Simulation summary

We ran r²SCAN+rVV10 on Ba2AgBi3 (Pmm2) and found that its unscreened plasma energy of free electrons is 2.50 eV, its least unscreened plasma energy over polarisations is 2.10 eV, its lowest plasmon is 9.99 eV, its sunlight absorbed by an opaque piece is 55 %, its daylight through a 10 nm film is 28 % and its width of hyperbolic range is 0.29 eV.

When Zr6C2ON3 (C2/m) is calculated with r2SCAN meta-GGA, the shear modulus is 155 GPa, the Young's modulus is 381 GPa, the Poisson ratio is 0.23, the density is 7.00 g/cm³, the hydrostatic bulk modulus is 235 GPa and the universal anisotropy index is 0.13.